Q: What does WC give for Ba₂NiMoSe₆ (Fm-3m, cubic) (at 6 GPa)?
A: The density of states within about 0.2 eV of the Fermi energy is 0.796 states/eV per atom.

Q: What does revPBE give for CrMoN₂ (P-3m1, trigonal)?
A: The density of states within about 0.2 eV of the Fermi energy is 0.693 states/eV per atom and the mean Fermi speed is 4.309 10⁵ m/s.